DFT results

formula  symmetry  case  functional  remark  result
tetragonal intermetallic Ta<sub>8</sub>In  I4/mmm  -  DFT-PBEsol  without LO-TO splitting  highest Γ-point phonon frequency 186 1/cm
ordered In0.25Ga0.25Al0.5P  Pmm2, No. 25  -  DFT (r2SCAN)  -  calculated smallest direct gap 1.947 eV
monoclinic BaTe<sub>3</sub> (barium telluride)  C2/m  -  PBEsol+SOC  doubtful: it includes the strain energy of another functional's geometry  E<sub>form</sub> -0.83 eV/atom
rhombohedral GeBi<sub>2</sub>SeTe<sub>3</sub>  R3m  -  r2SCAN+rVV10  -  density 7.233 g/cm3; nearest-neighbor distance averaged over all atoms 2.958 Å; lattice parameter a 4.265 Å; c-axis length 41.65 Å; avg. NN distance at the Bi site (6 neighbors) 3.099 Å
cubic Sr<sub>6</sub>ZrO<sub>8</sub> (strontium zirconium oxide)  Fm-3m  +4.5% strain applied along the [111] axis  DFT-PBEsol  -  average volume per atom 17.4 A^3/atom
tetragonal Ca<sub>2</sub>CdSe<sub>2</sub>F<sub>2</sub>  P-4m2  -  PET-MAD-S 1.6 (machine-learned potential)  -  bulk modulus B<sub>0</sub> 59 GPa
orthorhombic intermetallic Ta<sub>3</sub>Nb<sub>3</sub>Cd<sub>3</sub>Ag  Amm2  -  hybrid DFT (HSE06)  -  E<sub>form</sub> 0.12 eV/atom
cubic InB<sub>3</sub>N<sub>4</sub>  P-43m  -  SevenNet-0 (machine-learned potential)  -  bulk modulus B<sub>0</sub> 321 GPa